First-principles data

- CsF2 (I4/mmm), neutral O interstitial, 30-atom cell: DD-r2SCANH computed maximum gap around the Fermi energy 4.377 eV, computed energy gap between occupied and unoccupied states 4.377 eV
- K2Pb2O3 (I213), F substituting for O, 1 in 12: LDA computed maximum gap around the Fermi energy 0.961 eV, computed energy gap between occupied and unoccupied states 0.000 eV